Relaxed structures from a DFT study of interstitial Ni at the perfect screw dislocation in GaAs (F-43m)

They can include metastable forms and reference structures, such as a clean host or a free molecule. Learned potentials proposed many of the starting structures, and made any amorphous part.

The defect in the dipole's cell (As288Ga288Ni, charge +2, net moment 0.9 μB), relaxed in r2SCAN:
577
Lattice="21.2493 -19.6576 2.0034 20.655 19.6576 -2.0062 0 0 16.0337" pbc="T T T"
Ga 30.106 10.22 -1.02
As 27.779 9.436 -0.807
Ga 13.831 6.896 -0.667
As 13.833 9.352 -0.742
As 25.446 6.194 -0.585
Ga 16.145 10.186 -0.595
Ga 23.112 10.268 -0.59
As 16.144 12.642 -0.565
Ga 25.427 13.556 -0.626
As 18.499 6.129 -0.498
Ga 20.805 6.974 -0.491
As 20.8 9.428 -0.539
As 23.109 12.724 -0.528
Ga 18.454 13.482 -0.484
Ga 18.524 3.677 -0.343
As 18.432 15.937 -0.343
Ga 20.733 16.788 -0.317
As 20.657 19.238 -0.058
Ga 16.424 0.382 -0.023
Ga 23.175 0.443 0.019
Ga 40.721 0.407 -0.007
As 14.185 -0.504 0.052
Ga 5.789 0.481 0.102
Ga 21.013 -2.872 0.294
As 27.978 -0.242 0.259
Ga 14.117 -2.955 0.391
As 5.686 2.921 0.383
Ga 36.003 3.63 0.372
As 25.728 -3.614 0.464
As 33.691 2.773 0.484
Ga 28.041 -2.716 0.609
Ga 8.001 3.693 0.628
As 11.849 -3.886 0.689
As 8.006 6.159 0.749
Ga 11.807 -6.302 0.756
Ga 31.297 6.891 0.805
As 30.409 -6.961 0.896
Ni 29.891 1.064 0.892
As 31.279 9.36 0.924
Ga 30.406 -9.422 0.968
As 10.334 9.391 1.014
As 9.456 -6.982 1.09
Ga 28.837 3.604 1.103
As 28.967 6.072 1.053
Ga 10.325 6.932 1.085
Ga 32.731 -6.193 1.234
Ga 12.668 10.151 1.234
Ga 26.609 10.271 1.234
As 32.732 -3.733 1.33
As 12.724 2.785 1.346
As 26.613 12.732 1.327
As 15.01 6.094 1.385
Ga 24.278 7.008 1.429
As 17.315 9.384 1.427
As 24.285 9.461 1.397
Ga 14.982 13.443 1.436
Ga 7.042 -2.77 1.51
Ga 15.024 3.636 1.539
As 21.971 6.166 1.524
Ga 17.321 6.927 1.485
Ga 19.626 10.223 1.468
As 19.618 12.678 1.514
Ga 21.927 13.519 1.502
As 4.74 -3.641 1.561
Ga 35.038 -2.924 1.595
As 26.545 2.872 1.585
As 10.716 -0.57 1.668
As 19.688 2.854 1.703
Ga 21.98 3.713 1.68
As 21.897 15.972 1.659
As 34.937 -0.47 1.895
Ga 12.948 0.369 1.934
Ga 2.282 0.439 1.983
Ga 19.766 0.407 2.023
Ga 26.532 0.418 2.042
Ga 37.249 0.381 1.984
As 17.484 -0.454 2.057
As 24.285 -0.418 2.074
As 6.963 -0.334 2.085
As 20.008 -16.802 2.266
Ga 22.312 -15.951 2.293
As 22.179 -3.699 2.334
Ga 17.558 -2.908 2.301
As 37.176 2.822 2.336
As 22.285 -13.496 2.439
As 15.259 -3.757 2.414
Ga 24.477 -2.859 2.391
Ga 4.534 3.731 2.404
As 15.315 -13.572 2.547
Ga 17.632 -12.735 2.468
Ga 24.595 -12.661 2.523
As 17.618 -10.28 2.532
Ga 19.931 -9.443 2.496
As 19.914 -6.988 2.458
Ga 15.268 -6.214 2.539
Ga 22.223 -6.152 2.476
As 24.591 -10.202 2.564
As 26.909 -6.906 2.648
Ga 10.61 -2.919 2.609
Ga 32.537 3.609 2.578
Ga 12.954 -9.499 2.725
Ga 26.904 -9.364 2.706
As 29.269 -3.636 2.703
As 9.175 3.012 2.73
As 12.957 -7.046 2.756
Ga 29.24 -6.11 2.839
As 32.473 6.071 2.758
As 30.175 2.852 2.986
Ga 30.111 10.223 2.978
Ga 9.077 0.606 3.071
Ga 27.783 6.942 3.126
As 33.928 -7.063 3.23
Ga 8.286 -6.108 3.158
Ga 29.881 0.439 3.231
Ga 11.521 3.639 3.248
As 11.519 6.106 3.157
As 27.79 9.411 3.178
As 8.312 -3.637 3.345
As 13.832 9.365 3.288
Ga 31.598 -3.006 3.369
As 25.453 6.193 3.419
Ga 13.838 6.909 3.355
Ga 16.147 10.188 3.419
Ga 23.109 10.259 3.42
Ga 25.422 13.546 3.373
As 18.492 6.119 3.516
Ga 20.801 6.965 3.523
As 20.796 9.421 3.472
As 16.143 12.644 3.453
As 23.105 12.714 3.48
Ga 18.453 13.485 3.53
As 36.23 -3.758 3.569
Ga 3.544 -2.833 3.625
As 16.211 2.815 3.61
Ga 25.421 3.751 3.581
Ga 38.527 -2.904 3.685
As 23.141 2.886 3.707
Ga 18.518 3.663 3.676
As 18.43 15.94 3.675
Ga 20.73 16.793 3.7
As 38.476 -0.45 3.926
As 3.389 -0.393 3.97
Ga 16.264 0.377 4.008
Ga 23.198 0.443 4.05
Ga 33.96 0.381 4.008
Ga 40.763 0.406 3.981
As 20.653 19.243 3.972
As 13.938 -0.481 4.09
As 20.935 -0.426 4.052
As 27.774 -0.408 4.073
Ga 5.657 0.439 4.063
As 23.481 -16.769 4.275
Ga 18.832 -15.991 4.299
As 18.726 -3.727 4.321
Ga 21.023 -2.877 4.309
As 31.765 -0.66 4.277
Ga 14.075 -2.928 4.402
As 5.71 2.908 4.392
Ga 36 3.642 4.396
As 18.803 -13.537 4.453
As 25.76 -13.473 4.534
Ga 21.115 -12.696 4.451
As 21.1 -10.24 4.503
As 16.444 -7.024 4.529
As 23.399 -6.95 4.505
Ga 18.752 -6.183 4.456
As 25.67 -3.666 4.456
As 33.685 2.791 4.536
Ga 14.146 -12.77 4.595
Ga 16.451 -9.479 4.552
Ga 23.414 -9.406 4.552
Ga 25.712 -6.122 4.61
Ga 27.981 -2.848 4.564
Ga 28.072 -12.656 4.715
As 14.137 -10.319 4.682
As 28.072 -10.203 4.732
As 11.742 -3.669 4.675
Ga 7.996 3.833 4.688
Ga 11.755 -6.156 4.755
As 7.984 6.255 4.772
Ga 31.297 6.927 4.822
As 30.409 -6.979 4.899
As 31.286 9.387 4.929
Ga 30.399 -9.434 4.968
As 10.333 9.412 5.026
As 9.448 -6.968 5.099
As 28.965 6.143 5.091
Ga 10.328 6.954 5.092
Ga 32.768 -6.335 5.227
Ga 28.882 3.692 5.156
Ga 26.607 10.263 5.222
As 32.819 -3.923 5.305
Ga 12.664 10.167 5.274
As 26.603 12.721 5.326
As 12.718 2.737 5.387
As 15.004 6.079 5.403
Ga 24.287 7.001 5.441
As 17.313 9.382 5.44
As 24.287 9.453 5.403
Ga 7.058 -2.812 5.484
As 21.98 6.161 5.533
Ga 17.317 6.923 5.498
Ga 19.626 10.224 5.479
As 19.62 12.682 5.526
Ga 14.98 13.442 5.457
Ga 21.933 13.524 5.51
As 4.743 -3.658 5.562
Ga 35.083 -2.968 5.587
As 26.604 2.903 5.576
Ga 15.021 3.615 5.563
Ga 9.039 0.555 5.678
As 19.704 2.853 5.718
Ga 21.999 3.708 5.7
As 21.905 15.98 5.669
As 35.163 -0.51 5.899
As 17.513 -0.454 6.016
As 6.828 -0.391 6.018
Ga 2.289 0.441 6.032
Ga 19.8 0.407 6.021
Ga 37.404 0.38 5.989
Ga 26.654 0.477 6.035
As 24.386 -0.395 6.078
Ga 12.85 0.332 6.151
As 20.011 -16.804 6.269
Ga 22.313 -15.956 6.296
As 22.199 -3.685 6.349
Ga 17.562 -2.904 6.302
As 37.2 2.815 6.336
As 22.287 -13.501 6.446
As 15.262 -3.756 6.397
Ga 24.501 -2.842 6.409
Ga 4.534 3.732 6.386
Ga 17.635 -12.727 6.479
Ga 24.597 -12.663 6.534
As 17.621 -10.272 6.545
Ga 19.934 -9.436 6.508
As 19.921 -6.979 6.471
Ga 15.274 -6.211 6.535
Ga 22.231 -6.142 6.488
As 15.32 -13.562 6.569
As 24.585 -10.208 6.572
Ga 12.959 -9.483 6.701
Ga 26.902 -9.393 6.71
As 12.957 -7.029 6.704
As 26.893 -6.936 6.65
As 29.212 -3.68 6.676
As 9.167 2.87 6.663
Ga 32.47 3.661 6.652
Ga 29.216 -6.141 6.837
Ga 10.609 -3.017 6.819
As 31.709 -0.645 6.786
As 32.474 6.119 6.775
Ga 30.11 10.234 6.988
As 10.695 -0.591 7.088
As 30.118 2.966 7.092
Ga 27.77 7.012 7.142
Ga 8.268 -6.116 7.171
Ga 31.557 -3.061 7.169
Ga 11.473 3.642 7.223
As 11.501 6.106 7.16
As 27.78 9.458 7.186
As 33.918 -7.044 7.291
As 13.829 9.359 7.306
As 8.27 -3.658 7.381
As 25.468 6.187 7.431
Ga 13.828 6.901 7.366
Ga 16.144 10.187 7.432
Ga 23.118 10.267 7.426
Ga 25.431 13.551 7.381
As 18.504 6.13 7.523
Ga 20.812 6.973 7.529
As 20.805 9.428 7.48
As 16.139 12.644 7.47
As 23.112 12.722 7.488
Ga 18.449 13.484 7.542
As 36.221 -3.762 7.602
Ga 3.556 -2.824 7.63
As 16.238 2.82 7.624
Ga 25.482 3.737 7.612
Ga 38.52 -2.908 7.705
As 23.187 2.888 7.725
Ga 18.532 3.678 7.684
As 18.423 15.938 7.692
Ga 20.726 16.79 7.709
Ga 33.84 0.328 7.809
Ga 29.995 0.654 7.847
As 38.481 -0.459 7.983
As 3.481 -0.38 7.995
Ga 16.43 0.385 8.008
Ga 40.754 0.407 8.014
As 20.646 19.239 7.982
As 14.189 -0.5 8.075
As 20.984 -0.407 8.076
As 27.821 -0.382 8.082
Ga 23.295 0.446 8.082
Ga 5.786 0.484 8.123
As 23.479 -16.765 8.286
Ga 18.845 -15.982 8.306
As 18.734 -3.708 8.33
Ga 21.039 -2.861 8.324
Ga 14.122 -2.95 8.41
As 5.687 2.925 8.401
Ga 35.993 3.616 8.388
As 18.812 -13.53 8.459
As 25.765 -13.469 8.547
Ga 21.122 -12.69 8.457
As 21.108 -10.234 8.51
As 16.443 -7.003 8.539
As 23.41 -6.939 8.514
Ga 18.756 -6.166 8.466
As 25.701 -3.647 8.468
As 33.67 2.744 8.517
Ga 14.145 -12.73 8.607
Ga 16.452 -9.46 8.563
Ga 23.421 -9.397 8.562
Ga 25.724 -6.108 8.615
Ga 28.019 -2.826 8.583
Ga 8.001 3.7 8.645
As 14.13 -10.272 8.691
As 11.853 -3.88 8.705
Ga 28.07 -12.631 8.76
As 28.072 -10.18 8.759
Ga 11.812 -6.295 8.771
As 8.006 6.168 8.767
Ga 31.305 6.985 8.84
As 30.395 -6.943 8.91
As 31.3 9.433 8.945
Ga 30.402 -9.409 8.983
As 10.327 9.413 9.033
As 9.459 -6.971 9.101
As 28.954 6.294 9.121
Ga 10.324 6.948 9.103
Ga 32.713 -6.165 9.229
Ga 28.976 3.888 9.151
Ga 26.612 10.281 9.245
As 32.706 -3.69 9.29
Ga 12.647 10.211 9.262
As 26.616 12.74 9.338
As 12.722 2.787 9.363
As 15.011 6.096 9.407
Ga 24.293 7.006 9.446
As 17.317 9.387 9.448
As 24.293 9.46 9.41
Ga 7.042 -2.77 9.524
As 21.985 6.163 9.539
Ga 17.323 6.931 9.503
Ga 19.629 10.225 9.485
As 19.619 12.68 9.534
Ga 14.959 13.468 9.458
Ga 21.93 13.52 9.519
As 4.741 -3.644 9.575
Ga 35.035 -2.921 9.587
As 26.713 2.964 9.616
Ga 15.022 3.638 9.557
As 10.713 -0.569 9.68
As 19.712 2.856 9.722
Ga 22.01 3.71 9.704
As 21.896 15.972 9.68
As 34.948 -0.474 9.865
Ga 2.274 0.439 10.013
Ga 12.943 0.372 9.95
Ga 19.811 0.411 10.048
Ga 37.259 0.376 9.976
As 17.516 -0.444 10.077
As 24.533 -0.356 10.149
As 6.959 -0.334 10.103
Ga 26.847 0.536 10.119
Ga 30.624 0.852 10.175
As 20.018 -16.8 10.277
Ga 22.318 -15.947 10.308
Ga 17.575 -2.896 10.32
As 37.191 2.82 10.339
As 15.274 -3.741 10.431
As 22.234 -3.663 10.356
Ga 24.549 -2.818 10.435
Ga 4.534 3.735 10.422
As 22.288 -13.492 10.455
Ga 17.635 -12.733 10.484
Ga 24.598 -12.657 10.541
As 17.625 -10.273 10.548
Ga 19.94 -9.431 10.513
As 19.934 -6.97 10.475
Ga 22.246 -6.125 10.497
As 15.317 -13.576 10.561
As 24.592 -10.197 10.582
Ga 15.284 -6.195 10.556
Ga 10.611 -2.915 10.625
Ga 32.515 3.7 10.642
Ga 12.977 -9.46 10.745
Ga 26.903 -9.357 10.725
As 26.901 -6.898 10.666
As 29.214 -3.604 10.728
As 9.174 3.015 10.746
As 12.973 -7.014 10.774
As 32.5 6.147 10.771
Ga 29.222 -6.083 10.855
Ga 30.116 10.256 11.006
Ga 9.075 0.608 11.084
As 30.16 3.051 11.074
Ga 8.29 -6.102 11.172
As 11.517 6.112 11.171
Ga 27.765 7.039 11.184
As 27.782 9.483 11.222
As 33.884 -6.981 11.27
Ga 31.53 -2.898 11.286
Ga 11.519 3.644 11.262
As 13.825 9.387 11.296
As 8.313 -3.632 11.36
As 25.463 6.205 11.443
Ga 13.833 6.925 11.366
Ga 16.143 10.202 11.434
Ga 23.114 10.26 11.433
Ga 25.427 13.542 11.392
As 18.495 6.12 11.527
Ga 20.804 6.967 11.533
As 20.801 9.421 11.485
As 16.133 12.659 11.467
As 23.109 12.714 11.494
Ga 18.446 13.492 11.544
As 36.182 -3.734 11.601
Ga 3.544 -2.837 11.642
As 16.212 2.815 11.618
Ga 25.483 3.754 11.604
Ga 38.491 -2.895 11.711
As 23.188 2.898 11.727
Ga 18.517 3.665 11.683
As 18.415 15.947 11.69
Ga 20.719 16.794 11.716
As 31.687 -0.486 11.827
As 3.388 -0.396 11.993
As 38.407 -0.445 11.973
Ga 16.262 0.377 12.011
Ga 33.932 0.382 11.988
Ga 40.715 0.404 12.015
As 20.633 19.243 11.991
As 13.936 -0.477 12.1
As 21.008 -0.409 12.067
Ga 5.655 0.439 12.082
Ga 23.297 0.456 12.075
As 23.481 -16.768 12.293
Ga 18.842 -15.987 12.307
As 18.751 -3.712 12.336
Ga 21.053 -2.862 12.327
Ga 14.077 -2.922 12.415
As 28.116 -0.303 12.393
As 5.709 2.909 12.41
Ga 36.033 3.655 12.399
As 18.809 -13.532 12.467
Ga 21.12 -12.688 12.467
As 21.109 -10.229 12.52
As 16.46 -7.006 12.545
As 23.417 -6.928 12.526
Ga 18.77 -6.168 12.474
As 25.728 -3.621 12.498
As 33.737 2.802 12.511
As 25.762 -13.467 12.552
Ga 14.172 -12.735 12.609
Ga 16.469 -9.459 12.569
Ga 23.423 -9.39 12.57
Ga 25.732 -6.085 12.634
Ga 28.075 -12.644 12.733
As 14.157 -10.29 12.699
As 11.743 -3.658 12.692
Ga 28.044 -2.767 12.673
Ga 7.995 3.835 12.704
As 28.075 -10.188 12.751
Ga 11.76 -6.141 12.774
As 7.986 6.258 12.788
Ga 31.302 6.95 12.847
As 30.396 -6.935 12.919
Ga 30.399 -9.4 12.986
As 10.333 9.422 13.035
As 31.292 9.405 12.951
As 9.452 -6.943 13.122
As 28.96 6.202 13.126
Ga 10.329 6.961 13.105
Ga 28.914 3.768 13.215
Ga 32.716 -6.162 13.258
Ga 12.655 10.205 13.271
Ga 26.602 10.278 13.27
As 32.69 -3.704 13.356
As 12.716 2.736 13.399
As 15.005 6.078 13.406
As 17.314 9.383 13.447
As 24.284 9.46 13.423
As 26.601 12.731 13.36
Ga 7.061 -2.813 13.5
As 21.973 6.165 13.545
Ga 17.316 6.924 13.507
Ga 24.279 7.008 13.454
Ga 19.627 10.224 13.489
As 19.622 12.681 13.534
Ga 14.968 13.467 13.469
Ga 21.935 13.523 13.523
As 4.747 -3.661 13.578
Ga 35.011 -2.918 13.613
As 26.634 2.908 13.621
Ga 15.019 3.613 13.569
Ga 30.293 0.324 13.701
Ga 9.04 0.556 13.693
As 19.696 2.856 13.719
Ga 21.99 3.713 13.697
As 21.907 15.979 13.678
As 17.504 -0.455 14.011
As 34.985 -0.479 13.986
As 6.832 -0.392 14.033
Ga 2.276 0.439 14.048
Ga 19.785 0.407 13.999
Ga 37.273 0.375 14.037
As 24.424 -0.374 14.15
Ga 12.847 0.331 14.163
Ga 26.715 0.473 14.192
As 20.004 -16.804 14.286
Ga 22.309 -15.958 14.313
Ga 17.561 -2.904 14.309
As 15.261 -3.755 14.41
As 22.216 -3.674 14.37
Ga 24.521 -2.824 14.442
As 37.195 2.821 14.357
Ga 4.529 3.729 14.403
As 22.287 -13.501 14.462
Ga 17.645 -12.72 14.496
Ga 19.942 -9.428 14.526
As 19.931 -6.972 14.49
Ga 15.277 -6.209 14.549
Ga 22.242 -6.131 14.51
As 15.334 -13.553 14.579
Ga 24.597 -12.66 14.55
As 17.63 -10.265 14.563
As 24.587 -10.204 14.589
Ga 32.492 3.595 14.595
Ga 12.966 -9.474 14.718
Ga 26.903 -9.384 14.731
As 12.959 -7.022 14.72
As 26.897 -6.924 14.675
As 9.168 2.869 14.678
As 29.213 -3.662 14.759
Ga 10.609 -3.015 14.838
As 32.471 6.065 14.771
Ga 29.215 -6.121 14.877
As 30.218 2.615 14.888
As 10.694 -0.59 15.107
Ga 8.267 -6.112 15.198
Ga 11.475 3.641 15.236
As 11.502 6.104 15.171
Ga 27.764 6.984 15.177
As 33.9 -6.994 15.28
As 8.27 -3.655 15.402
Ga 31.495 -2.895 15.362
As 36.193 -3.736 15.609
Ga 3.559 -2.827 15.643
As 16.232 2.818 15.634
Ga 25.428 3.747 15.596
Ga 38.499 -2.9 15.719
As 23.138 2.89 15.727
As 31.343 -0.479 15.815
As 38.435 -0.451 15.999
As 3.485 -0.382 16.003
Ga 33.679 0.339 15.981
As 20.898 -0.42 16.066
As 23.473 -16.767 16.304
Ga 18.842 -15.987 16.324
As 18.713 -3.719 16.342
As 18.812 -13.532 16.477
Ga 21.122 -12.69 16.474
As 21.112 -10.233 16.528
As 23.421 -6.93 16.535
Ga 18.745 -6.177 16.481
As 25.762 -13.472 16.563
Ga 14.138 -12.752 16.618
Ga 16.445 -9.472 16.579
Ga 23.426 -9.391 16.58
As 16.433 -7.014 16.555
Ga 25.738 -6.083 16.639
As 14.122 -10.29 16.705
Ga 28.069 -12.635 16.776
As 28.074 -10.185 16.775
